Computed values

Crystal & Space group & System & Theory & Remark & Result & lab value \\
\hline
thortveitite-type Sc2Ge2O7 & C2/m & - & MS0 & - & theoretical max. energy gap near EF 5.074 eV; theoretical occupied-unoccupied gap 5.074 eV & - \\
Cd₇S₂Te₅ & R3m, No. 160 & - & HSE06 & - & theoretical max. energy gap near EF 0.979 eV; theoretical occupied-unoccupied gap 0.979 eV & - \\
ZnSiO₃ & Ibam, No. 72 & - & HSE06 & - & theoretical max. energy gap near EF 5.409 eV; theoretical occupied-unoccupied gap 5.409 eV & - \\
ordered WS₁.₅Se₀.₅ & Imm2, No. 44 & neutral Se on the W site (next to 4 S and 2 Se), 24-atom cell & rVV10 & - & theoretical max. energy gap near EF 0.372 eV; theoretical occupied-unoccupied gap 0.000 eV & - \\
SnZnCu₂S₄ & I-42m, No. 121 & - & HISS & - & theoretical max. energy gap near EF 1.666 eV; theoretical occupied-unoccupied gap 1.666 eV & - \\
roquesite (InCuS₂) & - & Lu incorporated on the In sublattice, 1 in 8 & r2SCAN & - & theoretical max. energy gap near EF 0.540 eV; theoretical occupied-unoccupied gap 0.540 eV & undoped InCuS2 (chalcopyrite, I-42d): band gap = 1.5 eV \\
LaLuO3 & Pnma & P substituting for O (4-fold site), 1 in 24 & HSE06 & - & theoretical max. energy gap near EF 2.959 eV; theoretical occupied-unoccupied gap 1.505 eV; total magnetization of the cell 1 μB; largest local magnetic moment (spin contribution) 0.501 μB & undoped LaLuO3 (perovskite, Pnma): optical gap = 5.6 eV \\
SnPbLa₂O₆ & R3, No. 146 & neutral Pb vacancy, 40-atom cell & B3PW91 & doubtful & theoretical max. energy gap near EF 2.426 eV & - \\